unsupported 8-cation-layer (101) slab cleaved from ferroelectric o-Hf0.5Zr0.5O2 (Pca21), in-plane cell relaxed, areas from the as-cut cell, no adsorbates, polar axis along [001], Hf and Zr on alternating planes, faces identified by the as-cut polarization by r2SCAN+rVV10 (remark: not checked against measurements; the film left that phase as it relaxed, and what it became depends on the search) -> surface excess energy per unit area relative to the parent crystal, averaged over both sides 1.467 J m-2, ΔE vs. bulk monoclinic (P21/c) 459.8 meV per cation, difference in vacuum energy level, positively poled face minus negatively poled face 0.20 eV
a free-standing (100) film of 8 cation layers cut from tetragonal (P42/nmc) ZrO2, indexed on a 3.6 × 3.6 × 5.2 Å cell, at -3% biaxial strain, bare by HSE06 on r2SCAN+rVV10 geometries (remark: not checked against measurements; the film left that phase as it relaxed, and what it became depends on the search) -> slab excess energy over the equally strained bulk, divided by the combined area of both faces 1.126 J m-2, total energy referenced to the zero-strain bulk monoclinic phase (space group P21/c) 459.2 meV per cation, absolute value of the vacuum-level discontinuity across the film 0.01 eV
unsupported 3-cation-layer (111) slab cleaved from ferroelectric o-HfO2 (Pca21), polar axis ∥ c, adsorbate-free by r2SCAN+rVV10 (remark: not checked against measurements; includes the effect of the field from its faces' net charge) -> surface excess energy per unit area relative to the parent crystal, averaged over both sides 1.679 J m-2, ΔE vs. bulk monoclinic (P21/c) 829.4 meV per cation